DFT-PBEsol predicts that a neutral Mn vacancy in pyrochlore Mn2Y2O7 (44-atom supercell) has an average displacement of first-nearest-neighbor atoms away from the defect site of 0.184 Å and a maximum change in position of a host atom of 0.227 Å.
DFT-PBEsol gives a neutral Sc vacancy in In2Sc2YN5 [R-3m, rhombohedral] (30-atom supercell) an average displacement of first-nearest-neighbor atoms away from the defect site of 0.169 Å and a maximum change in position of a host atom of 0.185 Å.
DFT (r2SCAN) predicts that a neutral Ge vacancy (next to 2 Ge, 3 Si and 5 W) in WGeSi [Cm, monoclinic] (36-atom supercell) has an average displacement of first-nearest-neighbor atoms away from the defect site of -0.054 Å and a maximum change in position of a host atom of 0.196 Å.
DFT-PBEsol gives a neutral As vacancy (site 1 of 3) in B2NAs [Pm] (24-atom cell) an average displacement of first-nearest-neighbor atoms away from the defect site of -0.310 Å and a maximum change in position of a host atom of 0.587 Å.
DFT-PBEsol gives a neutral Hf-on-Ti antisite defect in ordered Hf0.5Ti0.5O2 [P21, monoclinic] (24-atom supercell) an average displacement of first-nearest-neighbor atoms away from the defect site of 0.060 Å and a maximum change in position of a host atom of 0.104 Å.
DFT-PBE gives a neutral Ge-on-Sn antisite defect in ordered Si0.5Ge0.25Sn0.25 [Pmm2, orthorhombic] (in-plane biaxial strain of -2.4%, (001)-oriented ({001} in the tetragonal setting), supercell size 32 atoms) an average displacement of first-nearest-neighbor atoms away from the defect site of -0.134 Å and a maximum change in position of a host atom of 0.137 Å.
DFT-PBE gives a neutral Ga vacancy in BaLaGaO4 [I4mm] (35-atom cell) an average displacement of first-nearest-neighbor atoms away from the defect site of 0.161 Å and a maximum change in position of a host atom of 0.390 Å.
DFT-PBE predicts that a neutral Al vacancy in ordered Zn0.5Cd0.5Al2O4 [F-43m, cubic] (28-atom supercell) has an average displacement of first-nearest-neighbor atoms away from the defect site of 0.233 Å and a maximum change in position of a host atom of 0.302 Å.
r2SCAN+D3(BJ) gives a neutral W vacancy in WNbS2Se2 [P-6m2, hexagonal] (24-atom supercell) an average displacement of first-nearest-neighbor atoms away from the defect site of 0.020 Å and a maximum change in position of a host atom of 0.095 Å.
DFT (r2SCAN) gives a neutral C vacancy (site 3 of 3) in Ti4Hf2C3N3 [P1, triclinic] (24-atom supercell) an average displacement of first-nearest-neighbor atoms away from the defect site of 0.093 Å and a maximum change in position of a host atom of 0.111 Å.
DFT-PBEsol predicts that a neutral Al vacancy (next to 8 Al, 1 Nb and 3 Ti) in Al6NbTi [C2/m, monoclinic] (24-atom supercell) has an average displacement of first-nearest-neighbor atoms away from the defect site of -0.038 Å and a maximum change in position of a host atom of 0.130 Å.
DFT-PBE gives a neutral In-on-As antisite defect in ordered InP0.5As0.5 [P-4m2, tetragonal] (32-atom supercell) an average displacement of first-nearest-neighbor atoms away from the defect site of 0.111 Å and a maximum change in position of a host atom of 0.137 Å.
PBE+D3(BJ) predicts that a neutral Ti vacancy in Sn2TiSSe5 [P3m1, trigonal] (36-atom supercell) has an average displacement of first-nearest-neighbor atoms away from the defect site of -0.039 Å and a maximum change in position of a host atom of 0.204 Å.
DFT-PBE gives a neutral Si-on-Ge antisite defect (site 1 of 4) in ordered Si0.5Ge0.5 [Pm, monoclinic] (32-atom supercell) an average displacement of first-nearest-neighbor atoms away from the defect site of -0.043 Å and a maximum change in position of a host atom of 0.044 Å.
DFT-PBEsol gives a neutral B vacancy (site 2 of 2) in ordered TiTa0.5Nb0.5B4 [Pmmm, orthorhombic] (24-atom supercell) an average displacement of first-nearest-neighbor atoms away from the defect site of -0.004 Å and a maximum change in position of a host atom of 0.040 Å.
DFT-PBE gives a neutral In vacancy in Y2Tl5In [I4/mmm] (32-atom cell) an average displacement of first-nearest-neighbor atoms away from the defect site of -0.046 Å and a maximum change in position of a host atom of 0.117 Å.